Simulation summary

Within r2SCAN ΔSCF on r2SCAN+rVV10 geometries, a surface Zn atom (bonded to 4 O; 1.2 Å below the adsorbate-free surface's top heavy atom) beside intact adsorbed iPrOH on hydroxylated wurtzite ZnO(0001), with 5.6 bridging OH per nm² (coverage 0.92 per nm²) (remark: the slab has an unscreened polarization field; the slab's own field lowers the top's lines by roughly 0.2 eV against the substrate's; at best metastable, as a reacted form is lower; a bond of the surface opens) is found to have a XPS chemical shift of Zn 2p3/2 from the substrate component of 0.14 eV and an initial-state term of ΔEB(Zn 2p3/2) relative to the substrate line of -0.08 eV.